Simulation summary

## hexagonal Al2 Ga1 P3 (P63mc, No. 186), As_P center (next to 4 Al), 1 in 18
r2SCAN meta-GGA results
unit-cell edge length a: 3.862 Å
cell length c: 19.08 Å
average distance from the dopant site to its 4 nearest neighbors: 2.432 Å
ΔV_atom/V_atom: 0.625 %

## Ga3 Mn2 Ti1, thin film exposing the (100) face, about 8 Å thick ({110} on the underlying tetragonal axes)
DFT (PBEsol) results
remark: doubtful
unit-cell edge length a: 3.784 Å
unit-cell parameter b: 11.36 Å
average distance from each atom to its closest neighbor: 2.622 Å
geometric thickness (center to center of the outermost atoms): 5.954 Å

## tetragonal Al1 Ga3 In2 Sb6 (P-4m2, No. 115), Tl_In center, 12.5% Tl
HSE06 hybrid DFT results
remark: doubtful: the k-mesh, or the interpolation on it, may be too coarse
unit-cell edge length a: 4.465 Å
cell length c: 18.70 Å
ΔV_atom/V_atom: 0.363 %

## MgLaPt4Al2 (R-3m)
r2SCAN meta-GGA results
unit-cell edge length a: 4.290 Å
cell length c: 26.91 Å
theoretical density: 11.58 g/cm^3
average distance from each atom to its closest neighbor: 2.659 Å
shortest nearest-neighbor distance: 2.570 Å

## MnFeSi (P-62m)
r2SCAN meta-GGA results
unit-cell edge length a: 6.389 Å
cell length c: 3.079 Å

## In4S3Se3 (Pm), Si substituting for In (site 3 of 8), 1 in 16
rVV10 results
unit-cell edge length a: 9.936 Å
unit-cell parameter b: 3.937 Å
cell length c: 13.60 Å
average distance from the dopant site to its 6 nearest neighbors: 2.495 Å
ΔV_atom/V_atom: -0.041 %

## orthorhombic Ba1 Zn5 (Cmcm, No. 63), Ga_Zn center (site 2 of 3), 1 in 20
r2SCAN meta-GGA results
unit-cell edge length a: 10.79 Å
unit-cell parameter b: 8.281 Å
cell length c: 5.290 Å
average distance from the dopant site to its 8 nearest neighbors: 2.644 Å
ΔV_atom/V_atom: 0.244 %

## monoclinic Hg2 S3 Zn1 (C2, No. 5), Au_Hg center, 1 in 8
r2SCAN meta-GGA results
unit-cell edge length a: 6.338 Å
unit-cell parameter b: 4.534 Å
cell length c: 9.376 Å
average distance from the dopant site to its 2 nearest neighbors: 2.365 Å
ΔV_atom/V_atom: -1.980 %